DFT results

formula; space group; theory; maximum magnetic moment on an individual atom [μ_B]; magnetisation μ0M [T]; abs(P(EF)) [%]; E(lowest non-FM order) − E(FM) [meV per magnetic atom]
Mn5Sn3Zr2; P4mm; r2SCAN; 4.21; 0.63; 10; -16